Computed values

compound	space group	system	functional	remark	result
Sc2Pt2Al	Immm	same cell size and shape as Sc2Co2Al	HSE	-	D(E) averaged from about 0.2 eV below to about 0.2 eV above EF 0.489 states/eV per atom
Ti3Fe4Ga	P4/mmm	+4.5% biaxial strain in the (001) plane	SCAN	-	D(E) averaged from about 0.2 eV below to about 0.2 eV above EF 0.459 states/eV per atom; E_strain 70.93 meV/atom; mean in-plane stress (negative in compression) 19.52 GPa
NbSn2Se2S4	C2/m	biaxially strained by -1.5% in the (001) plane	DFT-LDA	-	D(E) averaged from about 0.2 eV below to about 0.2 eV above EF 0.262 states/eV per atom
Ni5GaP	P4/mmm	-	GGA-PBEsol	-	D(E) averaged from about 0.2 eV below to about 0.2 eV above EF 0.182 states/eV per atom
Ti3Al	Pm-3n	-	DFT-LDA	doubtful	D(E) averaged from about 0.2 eV below to about 0.2 eV above EF 1.292 states/eV per atom
InS	Fm-3m	external pressure of 1.5 GPa	r²SCAN	-	D(E) averaged from about 0.2 eV below to about 0.2 eV above EF 0.459 states/eV per atom; mean magnitude of the group velocity on the Fermi surface 8.099 10⁵ m/s
Rb3CrTe4	I-43m	biaxially strained by -1% in the (001) plane	GGA-PBEsol	-	D(E) averaged from about 0.2 eV below to about 0.2 eV above EF 0.516 states/eV per atom; near-EF spin polarization 99.80 %; largest local magnetic moment (spin contribution) 1.409 μ_B; E_strain 0.717 meV/atom; mean in-plane stress (negative in compression) -0.298 GPa
Y2SnC	P63/mmc	under uniaxial strain of -3.6% in the [11-20] direction	GGA-PBEsol	-	D(E) averaged from about 0.2 eV below to about 0.2 eV above EF 0.405 states/eV per atom; E_strain 13.17 meV/atom; stress along the uniaxial loading direction (positive for tension) -5.273 GPa
TiCo2Si6	P-3m1	-	LAK	-	D(E) averaged from about 0.2 eV below to about 0.2 eV above EF 0.333 states/eV per atom
Ni2CuSn	Amm2	-	SOGGA	-	D(E) averaged from about 0.2 eV below to about 0.2 eV above EF 0.628 states/eV per atom
Hf3AlAs	Cmcm	-	r²SCAN+SOC	-	D(E) averaged from about 0.2 eV below to about 0.2 eV above EF 0.574 states/eV per atom
Ta5Mn4Co	P4/mmm	-	GGA-PBEsol	-	D(E) averaged from about 0.2 eV below to about 0.2 eV above EF 0.411 states/eV per atom; near-EF spin polarization 16.54 %; Hill shear modulus 101.7 GPa; Young's modulus E in the Hill approximation 268.7 GPa; elastic constant C11 449.3 GPa; elastic constant C12 147.0 GPa
NdNi2Al5	Immm	-	GGA-PBEsol	-	D(E) averaged from about 0.2 eV below to about 0.2 eV above EF 0.811 states/eV per atom; near-EF spin polarization 60.69 %; largest local magnetic moment (spin contribution) 3.067 μ_B
Na2WBr6	Fm-3m	-	HSE	-	D(E) averaged from about 0.2 eV below to about 0.2 eV above EF 0.923 states/eV per atom
Mn5Ge	P-62m	-	OFR2	-	D(E) averaged from about 0.2 eV below to about 0.2 eV above EF 0.847 states/eV per atom
CuNi5Zn2	I4/mmm	-	r²SCAN	-	D(E) averaged from about 0.2 eV below to about 0.2 eV above EF 0.770 states/eV per atom; near-EF spin polarization -56.81 %; largest local magnetic moment (spin contribution) 0.516 μ_B
Zr2S3	C2/m	under uniaxial strain of -1.5% in the [100] direction	AM05	-	D(E) averaged from about 0.2 eV below to about 0.2 eV above EF 0.469 states/eV per atom
La4SbP2Te	P2/m	-	r²SCAN+SOC	-	D(E) averaged from about 0.2 eV below to about 0.2 eV above EF 0.322 states/eV per atom
FeCo2Ni	I-4m2	biaxially strained by +0.8% in the (001) plane	DFT-LDA	-	D(E) averaged from about 0.2 eV below to about 0.2 eV above EF 0.974 states/eV per atom; mean magnitude of the group velocity on the Fermi surface 2.811 10⁵ m/s; near-EF spin polarization -28.57 %; largest local magnetic moment (spin contribution) 2.469 μ_B; MCA energy (positive for easy-axis anisotropy) 0.023 meV/atom; MAE density (easy axis if positive) 0.362 MJ/m³
SrIn3	Pm-3m	-	GGA-PBEsol	doubtful	D(E) averaged from about 0.2 eV below to about 0.2 eV above EF 0.521 states/eV per atom; mean magnitude of the group velocity on the Fermi surface 7.917 10⁵ m/s
WZr2Se3Te3	Cm	at 4 GPa	r²SCAN+rVV10	-	D(E) averaged from about 0.2 eV below to about 0.2 eV above EF 0.435 states/eV per atom; Hill shear modulus 33.84 GPa; Young's modulus E in the Hill approximation 85.39 GPa; ν (Hill average) 0.262
BaSrIr2O6	P3m1	-	DFT-LDA	-	D(E) averaged from about 0.2 eV below to about 0.2 eV above EF 0.510 states/eV per atom
Sr2CuPd3P4	P-4m2	-	SOGGA11	-	D(E) averaged from about 0.2 eV below to about 0.2 eV above EF 0.379 states/eV per atom
Y2Cu2Se	P-6m2	-	GGA-PBEsol	-	D(E) averaged from about 0.2 eV below to about 0.2 eV above EF 0.590 states/eV per atom
Nb5Ta	P-62m	same cell size and shape as Hf5Ta	GGA-PBEsol	-	D(E) averaged from about 0.2 eV below to about 0.2 eV above EF 1.744 states/eV per atom
MoNi5	P-62m	external pressure of 5 GPa	GGA-PBEsol	-	D(E) averaged from about 0.2 eV below to about 0.2 eV above EF 1.119 states/eV per atom
FeSi	Pm-3m	-	r²SCAN	doubtful: the k-mesh, or the interpolation on it, may be too coarse	D(E) averaged from about 0.2 eV below to about 0.2 eV above EF 0.284 states/eV per atom; mean magnitude of the group velocity on the Fermi surface 1.529 10⁵ m/s
AuCo2Sn2	Pmma	-	r²SCAN	-	D(E) averaged from about 0.2 eV below to about 0.2 eV above EF 0.486 states/eV per atom; near-EF spin polarization -14.85 %; largest local magnetic moment (spin contribution) 1.101 μ_B
TiAgGa	P63/mmc	+1.5% biaxial strain in the (0001) plane	r²SCAN	-	D(E) averaged from about 0.2 eV below to about 0.2 eV above EF 0.857 states/eV per atom; mean in-plane stress (negative in compression) 3.821 GPa
SmCo3B2	P6/mmm	-	OFR2	-	D(E) averaged from about 0.2 eV below to about 0.2 eV above EF 1.046 states/eV per atom; near-EF spin polarization 66.39 %; largest local magnetic moment (spin contribution) 5.073 μ_B
BaZrAs2	P63/mmc	+1% biaxial strain in the (10-10) plane, other dimensions held	HSE	-	D(E) averaged from about 0.2 eV below to about 0.2 eV above EF 0.099 states/eV per atom
Sc2TaCo2	Cmmm	-	GGA-PBEsol	-	D(E) averaged from about 0.2 eV below to about 0.2 eV above EF 1.165 states/eV per atom